Calculated properties

Formula; Symmetry; System; Method; Remark; Result
m-HfO₂ (100) slab in vacuum (P21/c, 6 cation layers); -; both surfaces substituted, each with 1 × (3 O → 2 N) per 27 Å²; one-shot HSE06 on r2SCAN+rVV10 orbitals and geometries; "not checked against measurements; the k-mesh can miss a band edge"; "E_vac − E_VBM averaged over both surfaces 6.19 eV; electron affinity E_vac − E_C (avg. of both sides) 2.48 eV"
SiH₂I₂ on EtCp-covered Co/Si-terminated CoSi(100) (1.9 EtCp per nm²); -; slab area 1.56 × 10⁻¹⁴ cm² per cell; rev-vdW-DF2; "this method missed its lab check on clean surfaces; it may split as it lands"; E_ads (negative if bound) -2.36 eV
non-polar Pbcn phase of ZrO₂ with 12.5% of the cations replaced by Sc and 6.25% by W; -; zero external stress, random alloy modelled by one Zr₂₆Sc₄W₂O₆₄ SQS; HSE06 on r2SCAN+rVV10 geometries; not checked against measurements; "E_HOMO − E_HOMO(polar Pca2_1 phase), anion-aligned -0.29 eV; CBM relative to the polar Pca21 phase's CBM, anion-aligned 0.27 eV"
otherwise H-terminated Si(110); -; reaction Si(SiH3)4(g) → Si(SiH3)3* + SiH3* (dissociative adsorption) at two bonded surface atoms (bare Si and bare Si), simulation box cross-sectional area: 1.25 nm2; transition-state theory on HSE06-D3(BJ)//r2SCAN+rVV10 with a ωB97M-V cluster correction; r2SCAN+rVV10 missed its lab check on barriers; "lg(k/s⁻¹) for passage over the barrier from the adsorbed state at 400 °C 6.3; lg(k/s⁻¹) for passage over the barrier from the adsorbed state at 600 °C 7.7; lg(k/s⁻¹) for passage over the barrier from the adsorbed state at 800 °C 8.6; lg(k/s⁻¹) for passage over the barrier from the adsorbed state at 1000 °C 9.3"
bcc W Σ3 (111)[11̄0] symmetric tilt grain boundary containing Mg solute; -; A = 0.70 nm² per solute; RPBE; the same calculation in r2SCAN missed its lab check; segregation energy at the most stable site, relative to a substitutional site in bulk W (negative = favorable segregation) -0.67 eV
intermediate of the gas-phase ligand exchange Ni(acac)2 + Al(CH3)3 → Ni(acac)(CH3) + Al(acac)(CH3)2; -; "triplet, with both the old and the new bonds; acac: acetylacetonate"; ωB97X-D3(BJ); -; "Hirshfeld charge of the first reactant fragment 0.17 e; α minus β electron population on the first reactant's atoms 1.94"
gas-phase reaction MoCl5 + SiH3OH → Mo(OSiH3)Cl4 + HCl; -; "second reactant: a molecular model of a lone silanol, in its smallest model; surface modeled: silica"; PBE0-D3(BJ)//ωB97X-D3(BJ); not checked against measurements; H(TS) − H(separated reactants) at 298 K on the doublet (S = 1/2) surface 1.9 kJ/mol
alpha-Al₂O₃; R3̄c, rhombohedral; yttrium–calcium defect pair (Y(Al)–Ca(Al)), charge 0, spin 1/2, about C1 symmetry, nucleus: Al with 6 O at 1.81 to 1.98 Å, 1.96 Å from the atom with the most spin; HSE06; -; "spin density integrated over the atom's Voronoi cell -0.008 electrons; net s-electron spin within the atom's projector augmented-wave sphere -0.002 electrons; site-projected net spin of p character (PAW sphere) -0.004 electrons; d contribution to the site's PAW-sphere spin magnetisation -0.002 electrons"
bare (111) face of Cu₂O; -; F atom (bonded to Cu of the surface) of reacted HF (split into F (on Cu) and H (on O)), areal coverage of 0.81 per square nanometer; r2SCAN+rVV10; "another termination may be more stable; the surface is metastable, as it has a lower form; includes a rearrangement of the slab; other products may be lower"; "bond length between adsorbate F and surface Cu 1.79 angstrom; Δz above the uppermost heavy atom of the adsorbate-free surface 0.9 angstrom"
a-In–Ga–Zn–O with cation ratio In:Ga:Zn = 1:1:2; -; "O atom (neighbours Zn at 1.92 Å (which has 3 O), Ga at 1.93 Å (4 O), Zn at 2.11 Å (5 O), In at 2.17 Å (6 O); 2.55 Å from the defect) at an O vacancy holding one H (charge -1; as H on metal; the missing O was bonded to 1 In, 1 Ga and 2 Zn; nearest metals In at 1.7 Å, Zn at 2.1 Å, Zn at 2.2 Å, Ga at 2.6 Å and Ga at 3.5 Å)"; HSE06 ΔSCF on r2SCAN geometries; "not checked against measurements; a learned potential made the glass; metals trap two of the electrons, and in HSE06 such forms are almost never as stable as charge +1; without the cell's charged background, about 0.2 eV higher per unit of positive charge"; ΔE_B(O 1s) with respect to the pristine-film O average -0.21 eV
Ge-Si bond-breaking step in wet etching of SiGe (modeled by the GeH₂(SiH₃)-SiH₃ cluster) by liquid water; -; direct pathway with no adduct intermediate, in pure water, 2 extra water molecules treated explicitly; DLPNO-CCSD(T)/CBS//B3LYP-D4 plus ωB97M-V/SMD solvation; this method missed its lab check; "Gibbs free energy of the reactant complex relative to the separated reactants at 25 °C 26.4 kJ/mol; relative free energy of the TS (Ge-O formation, Ge-Si cleavage and H transfer, separated reactants = 0, 25 °C) 227.9 kJ/mol; ΔG_PC relative to isolated reactants (T = 25 °C) 40.4 kJ/mol"
gaseous PbO2; -; name: lead dioxide; binary-encounter-Bethe (BEB) theory on G0W0 levels//ωB97X-D3(BJ); "not checked against measurements; too low, as an outer core shell is left out"; "ionization rate constant K_iz for Maxwellian electrons at T_e = 2 eV 1.7e-16 m³/s; ionization rate constant K_iz for Maxwellian electrons at T_e = 3 eV 1.5e-15 m³/s; ionization rate constant K_iz for Maxwellian electrons at T_e = 5 eV 1e-14 m³/s; ionization rate constant K_iz for Maxwellian electrons at T_e = 10 eV 5.1e-14 m³/s"